## Ca₂Mg₆Zn (space group C2/m)
r2SCAN results
ratio of absorption cross-section to particle volume for a small sphere suspended in water at wavelengths of 400 to 700 nm: 19 μm²/μm³
ratio of absorption cross-section to particle volume for a small sphere suspended in water at wavelengths of 700 to 1350 nm: 2.5 μm²/μm³

## RbInGa₂Cl₈ (space group P3̄)
HSE06 results
calculated E_g: 4.51 eV